RuRhCo2(110) slab (P4/mmm, No. 123), slab thickness = 3.7 Å | PBE | near-Fermi-level density of states (DOS, window half-width ≈ 0.2 eV): 1.677 states/eV per atom | spin polarization around the Fermi energy: -11.81 % | maximum local spin moment: 1.665 μB
NbO(110) slab (Pm-3m, No. 221), slab thickness = 10.9 Å | r2SCAN | near-Fermi-level density of states (DOS, window half-width ≈ 0.2 eV): 0.484 states/eV per atom
TaNiSi (F-43m, No. 216) | WC | near-Fermi-level density of states (DOS, window half-width ≈ 0.2 eV): 0.723 states/eV per atom | Fermi-surface average of vF: 3.876 10⁵ m/s
RuCoSi2(001) slab (P21, No. 4), slab thickness = 4.6 Å | r2SCAN | near-Fermi-level density of states (DOS, window half-width ≈ 0.2 eV): 0.629 states/eV per atom
MoNi(101) slab (P4/mmm, No. 123), slab thickness = 10.7 Å | PBE | near-Fermi-level density of states (DOS, window half-width ≈ 0.2 eV): 1.002 states/eV per atom
Fe3PtPdNi(010) slab (Amm2, No. 38), slab thickness = 3.7 Å | PBEsol | near-Fermi-level density of states (DOS, window half-width ≈ 0.2 eV): 0.856 states/eV per atom | spin polarization around the Fermi energy: -64.76 % | maximum local spin moment: 3.002 μB
Ti3O5(001) slab (Cmcm, No. 63), slab thickness = 9.9 Å | PBE | near-Fermi-level density of states (DOS, window half-width ≈ 0.2 eV): 0.465 states/eV per atom | spin polarization around the Fermi energy: 0.35 % | maximum local spin moment: 0.191 μB
Hf2ZrTi2N5 (I4/mmm) | PW91 | near-Fermi-level density of states (DOS, window half-width ≈ 0.2 eV): 0.391 states/eV per atom
LiRuGa2, (110) slab, approximately 11 Å thick | SCAN | near-Fermi-level density of states (DOS, window half-width ≈ 0.2 eV): 0.435 states/eV per atom
Nb4C3(11-20) slab (R3m, No. 160), slab thickness = 6.2 Å | PBE | near-Fermi-level density of states (DOS, window half-width ≈ 0.2 eV): 0.745 states/eV per atom
Ta2AsP(100) slab (Imm2, No. 44), slab thickness = 8.4 Å | PBEsol | near-Fermi-level density of states (DOS, window half-width ≈ 0.2 eV): 0.559 states/eV per atom
rock-salt ScP (Fm-3m), (110) surface, 9.3 Å film | r2SCAN | near-Fermi-level density of states (DOS, window half-width ≈ 0.2 eV): 0.296 states/eV per atom
GeSb2Te4 (R-3m, No. 166) | PW91 (remark: doubtful) | near-Fermi-level density of states (DOS, window half-width ≈ 0.2 eV): 0.319 states/eV per atom
CrMo3C2N2(11-20) slab (P-6m2, No. 187), slab thickness = 5.6 Å | r2SCAN (remark: doubtful) | near-Fermi-level density of states (DOS, window half-width ≈ 0.2 eV): 0.734 states/eV per atom
MoN (P63/mmc, No. 194) | vdW-DF-cx | near-Fermi-level density of states (DOS, window half-width ≈ 0.2 eV): 0.397 states/eV per atom
TiGeSi(110) slab (F222, No. 22), slab thickness = 4.3 Å | LDA | near-Fermi-level density of states (DOS, window half-width ≈ 0.2 eV): 0.553 states/eV per atom
LaNiC2 (Amm2), (010) surface, 9.1 Å film | r2SCAN | near-Fermi-level density of states (DOS, window half-width ≈ 0.2 eV): 0.456 states/eV per atom
RhPt(11-20) slab (R-3m, No. 166), slab thickness = 5.5 Å | PBE | near-Fermi-level density of states (DOS, window half-width ≈ 0.2 eV): 2.127 states/eV per atom
L12 FePd3(111) slab, slab thickness = 6.7 Å | LDA (VWN) | near-Fermi-level density of states (DOS, window half-width ≈ 0.2 eV): 1.027 states/eV per atom | spin polarization around the Fermi energy: -48.25 % | maximum local spin moment: 3.308 μB
TiMoC2 (R-3m), (11-20) surface, 7.6 Å film | PBEsol | near-Fermi-level density of states (DOS, window half-width ≈ 0.2 eV): 0.563 states/eV per atom
GdNiSi (P4/nmm), (100) surface, 4.0 Å film | PBEsol (remark: doubtful) | near-Fermi-level density of states (DOS, window half-width ≈ 0.2 eV): 1.106 states/eV per atom | spin polarization around the Fermi energy: -19.37 %
MoSi2-type Zr2Pd(100) slab, slab thickness = 6.6 Å | PBEsol | near-Fermi-level density of states (DOS, window half-width ≈ 0.2 eV): 1.049 states/eV per atom
Ca2Au2Pb(100) slab (P4/mbm, No. 127), slab thickness = 4.0 Å | LDA (remark: doubtful) | near-Fermi-level density of states (DOS, window half-width ≈ 0.2 eV): 0.619 states/eV per atom
TiCuAl3(11-20) slab (P3m1, No. 156), slab thickness = 6.2 Å | PBE | near-Fermi-level density of states (DOS, window half-width ≈ 0.2 eV): 0.782 states/eV per atom